Calculated properties

At the HSE06 level, a C_i center in monoclinic hafnium oxide (net spin 0 μB at charge +4 and 1 μB at charge +3, in a metastable form at charge +3) (remark: one charge is never the lowest (negative U); from an extrapolated curve; such barriers missed their lab check, and real ones can be far lower) shows a classical capture barrier from the configuration-coordinate curves (electron capture at charge +4) of 0.01 eV and a Marcus capture barrier (electron capture at charge +4) of 0.00 eV.